{"compound": "ordered W0.5Mo0.5Al5", "space_group": "P312", "system": "+1% biaxial strain in the (0001) plane", "method": "GGA-PBE", "DOS within ~0.4 eV of E_F [states/eV per atom]": 0.191, "strain energy per atom [meV per atom]": 2.438, "half-trace of the in-plane stress tensor (compression negative) [GPa]": 2.600}
{"compound": "CrMoN2 (chromium molybdenum nitride)", "space_group": "P-3m1", "system": "+0.5% biaxial strain in the (10-10) plane", "method": "GGA-PBE", "remark": "doubtful", "DOS within ~0.2 eV of E_F [states/eV per atom]": 0.692, "⟨v_F⟩ [10⁵ m/s]": 4.303, "strain energy per atom [meV per atom]": 0.997, "half-trace of the in-plane stress tensor (compression negative) [GPa]": 3.736}
{"compound": "PtPdNi2Si4 (platinum palladium nickel silicide)", "space_group": "Pm", "method": "r²SCAN", "remark": "doubtful: it includes the strain energy of another functional's geometry", "formation energy [eV per atom]": -0.53}
{"compound": "NaAgCl2 (sodium silver chloride)", "space_group": "P-3m1", "system": "-2.25% biaxial strain in the (0001) plane", "method": "PET-MAD-S 1.6 (machine-learned potential)", "volume per atom [A^3/atom]": 21.4}
{"compound": "ordered Zr0.5Ti0.5S2", "space_group": "P2_12_12", "method": "PET-OMat-S (machine-learned potential)", "total energy with respect to the P4/nbm structure [meV per atom]": -113.7}
{"compound": "Cd4SSe2Te", "space_group": "Pm", "system": "+0.75% biaxial strain in the (010) plane", "method": "GGA-PBEsol", "calculated minimum direct band gap [eV]": 0.280}
{"compound": "ordered In0.5Al1.5O3", "space_group": "Cm", "system": "+1% biaxial strain in the (001) plane, other dimensions held", "method": "GGA-PBE", "electron band mass [m_0]": 0.33}
{"compound": "Cd3SeTe2", "space_group": "I-4m2", "method": "PBE0@PBE", "remark": "doubtful: the k-mesh, or the interpolation on it, may be too coarse", "calculated bandgap energy [eV]": 2.00}